- the reaction Mo(PhMe)* → Mo* + PhMe* on Mo(110): r2SCAN+rVV10//rev-vdW-DF2 (remark: this method puts whole depositions too far uphill) reaction energy for separately adsorbed reactants and products 0.00 eV
- clean ruthenium (0001) surface, reaction C5H5* → C5H4* + H* (ligand's decomposition on a metal; following CpH → C5H5* + H), slab model with a 1.01 nm² lateral cell: RPBE//r2SCAN+rVV10 (remark: not checked against measurements) reaction energy ΔE 0.40 eV
- amorphous SiO$_{2}$ with 4.1 OH per 100 Å² of surface, reaction [CH3O3S]* + HfCl4 → Cl* + [CH3O3S]HfCl3 at a full inhibitor layer of methanesulfonic acid (bound by MeSO3H + OH* → CH3SO3* + H2O; 3.4 per nm²), less one molecule per cell,, 1.45 nm² of surface per supercell: rev-vdW-DF2//r2SCAN+rVV10 (remark: not checked against measurements; one patch of a glass that a learned potential made; the slab has a lower form) E(adsorbed products) − E(separated reactants) -0.55 eV
- otherwise H-covered 2×1 Ge(001) under an in-plane strain of −3.0%, reaction Cl* + H* → HCl(g) (recombinative desorption) at the two atoms of one dimer (Ge-Cl and Ge-H), slab model with a 2.41 nm² lateral cell: HSE06-D3(BJ)//r2SCAN+rVV10 with a ωB97M-V cluster correction (remark: not checked against measurements) reaction energy with products at infinite separation 2.13 eV, reaction energy ΔE before by-product desorption, products adsorbed 1.81 eV, desorption energy of the gas-phase product 0.32 eV
- *SiFI$_{2}$ → *SiFI + *I on the Co/Si-terminated CoSi(100) facet: RPBE//rev-vdW-DF2 (remark: not checked against measurements) reaction energy for separately adsorbed reactants and products -0.01 eV
- organosilicate glass (SiCOH) with CH2 as a quarter of its bridges (modelled as Si32C16O48H32), reaction Si-O + HCl → Si-Cl + H-O of one molecule with one Si-O bond, at one 1.62 Å bond picked as typical, with the attacked Si bonded to 4 O, and the leaving O to 2 Si at an angle of 144° to the bond: r2SCAN+rVV10 (remark: this method missed its lab check on reaction energies; the glass is a bond-switching model; the attacked bond doesn't fully break) reaction energy ΔE referenced to the isolated molecule and the bare glass, negative if favorable 0.78 eV
- *CH$_{2}$C → *CHC + *H on the N/Ti-terminated TiN(100) facet: r2SCAN+rVV10//rev-vdW-DF2 (remark: not checked against measurements) reaction energy for separately adsorbed reactants and products 0.86 eV
- the reaction ScI3* → ScI2* + I* on Sc/Si-terminated ScSi(010) (axes c < a < b): r2SCAN+rVV10//rev-vdW-DF2 (remark: this method puts whole depositions too far uphill; the program warned about an electronic state) reaction energy for separately adsorbed reactants and products 0.30 eV
- W(110) (clean surface), reaction [S]* + Ta(NMe2)5 → NMe2* + [S]Ta(NMe2)4* (Ta(NMe2)5 = pentakis(dimethylamido)tantalum) at a full inhibitor layer of butanethiol (bound by BuSH → C4H9* + S* + ½ H2; 2.7 per nm²), less one molecule per cell,, 1.48 nm² of surface per supercell: rev-vdW-DF2//r2SCAN+rVV10 (remark: not checked against measurements) E(adsorbed products) − E(separated reactants) -0.07 eV
- clean Si(001)-(2×1) with rebonded SB steps, reaction SbH3(g) → SbH2* + H* (dissociative adsorption) at two neighbouring rebonded atoms at a step's foot (bare Si and bare Si), slab model with a 4.73 nm² lateral cell: rev-vdW-DF2//r2SCAN+rVV10 (remark: not checked against measurements; a structure isn't fully relaxed; its electronic state is in doubt; the steps were kept buckled, though a level form with spins is lower in some methods) E(product) − E(separated reactants) -2.52 eV
- amorphous Si3N4 with 4.3 NH2 and 4.3 NH per nm², reaction N-H* + SiH3Me → N-SiH2Me* + H2 (SiH3Me = methylsilane), 1.16 nm² cell: r2SCAN+rVV10 (remark: not checked against measurements; its edge-sharing tetrahedra may be unusually reactive; one patch of a glass that a learned potential made; the slab has a lower form) E(adsorbed products) − E(separated reactants) -0.81 eV, ΔE$_{r}$ for non-interacting reactants going to non-interacting products -0.73 eV, E$_{des}$ of the gaseous product 0.08 eV
- Cu(111) (clean surface), reaction SiMe2(C2H4CF3)(NMe2) → C7H15F3NSi* + H* (by C-H scission; SiMe2(C2H4CF3)(NMe2) = (dimethylamino)dimethyl(3,3,3-trifluoropropyl)silane), 0.88 nm² of surface per supercell: rev-vdW-DF2//r2SCAN+rVV10 (remark: not checked against measurements) E(adsorbed products) − E(separated reactants) -0.08 eV
- dissociation of adsorbed MoNCl$_{4}$ into adsorbed MoNCl$_{3}$ and Cl on Mo/N-terminated β-Mo$_{2}$N(001): r2SCAN+rVV10//rev-vdW-DF2 (remark: this method puts whole depositions too far uphill) reaction energy for separately adsorbed reactants and products -1.23 eV
- the reaction Rh(acac)3* → Rh(CH3C(O)CHC(CH2)O)(acac)2* + H* on Rh(111) precovered with 23.5 B per nm², 1.57 nm² cell, acac: acetylacetonate: optB88-vdW//rev-vdW-DF2 (remark: this method puts whole depositions too far uphill; the surface itself rearranges; the layer rearranges into a higher form than its reference, and a lower one may exist; the layer has a lower arrangement that the search missed; the search may have missed a lower arrangement of the layer) reaction energy for separately adsorbed reactants and products -2.82 eV
- formation of CH* and C* from CHC* on the Si-terminated (021) facet of TiSi$_{2}$ in the C49 structure (axis convention a < c < b): r2SCAN+rVV10//rev-vdW-DF2 (remark: not checked against measurements) reaction energy for separately adsorbed reactants and products -0.90 eV
- amorphous MoO$_{3}$ slab with a surface OH density of 4.1 per nm², modeling the native oxide on molybdenum, reaction BuPO3H2 → O2P(OH)Bu* + H* (by O-H scission; BuPO3H2 = butylphosphonic acid), 1.46 nm² of surface per supercell: ωB97M-V//r2SCAN+rVV10 (remark: not checked against measurements; one patch of a glass that a learned potential made; the path is probably at a poor site) E(adsorbed products) − E(separated reactants) -1.43 eV
- bare NiAl(110) surface, reaction HfCl4 → HfCl3* + Cl* at a full inhibitor layer of aniline (bound by aniline → C6H6N* + ½ H2; 4.3 per nm²), 0.92 nm² of surface per supercell: rev-vdW-DF2//r2SCAN+rVV10 (remark: not checked against measurements; the inhibitors move aside, over an unknown barrier) E(adsorbed products) − E(separated reactants) 0.46 eV
- CH$_{3}$CCH$_{3}$* → CH$_{3}$CCH$_{2}$* + H* on the Si-terminated tetragonal WSi$_{2}$(112) surface: rev-vdW-DF2 (remark: not checked against measurements) reaction energy for separately adsorbed reactants and products -0.28 eV
- *CH$_{3}$CH$_{2}$CH$_{3}$ → *CH$_{3}$CH$_{2}$CH$_{2}$ + *H on the Al/Ir-terminated IrAl(110) facet: rev-vdW-DF2 (remark: not checked against measurements) reaction energy for separately adsorbed reactants and products -0.06 eV
- loss of chlorine to the surface, cyclo[CH(SiCl$_{3}$)CHCHCHCH]* → cyclo[CH(SiCl$_{2}$)CHCHCHCH]* + Cl*, on Ru/Si-terminated CsCl-type RuSi(110): r2SCAN+rVV10//rev-vdW-DF2 (remark: not checked against measurements) reaction energy for separately adsorbed reactants and products -0.76 eV
- the reaction Sc(CH3CH(CH2)CH3)Cp2* → Sc(CH3C(CH2)CH3)Cp2* + H* on Al/Sc-terminated Al3Sc(111): optB88-vdW//rev-vdW-DF2 (remark: this method puts whole depositions too far uphill; a pose with a barely broken bond is lower) reaction energy for separately adsorbed reactants and products 0.12 eV
- *CH$_{2}$CCH → *CH$_{2}$CC + *H over Ir(211): r2SCAN+rVV10//rev-vdW-DF2 (remark: not checked against measurements) reaction energy for separately adsorbed reactants and products -0.47 eV
- otherwise H-covered 4H-SiC(0001), reaction C2H5* → H* + C2H4(g) (β-hydride elimination; the group's β H atom goes to the Si atom that bore the alkyl) at two neighbouring top atoms (Si-C2H5 and Si-H), 0.98 nm² cell: ωB97M-V//r2SCAN+rVV10 (remark: not checked against measurements) reaction energy with products at infinite separation 1.46 eV, reaction energy ΔE before by-product desorption, products adsorbed 1.29 eV, desorption energy of the gas-phase product 0.17 eV
- amorphous HfO2 with 6.7 OH per nm², reaction [CH3S]* + Hf(NMe2)4 → NMe2* + [CH3S]Hf(NMe2)3 (Hf(NMe2)4 = tetrakis(dimethylamido)hafnium) at a full inhibitor layer of methanethiol (bound by MeSH + OH* → CH3S* + H2O; 3.3 per nm²), 1.19 nm² cell: r2SCAN+rVV10 (remark: not checked against measurements; one patch of a glass that a learned potential made) E(adsorbed products) − E(separated reactants) -0.90 eV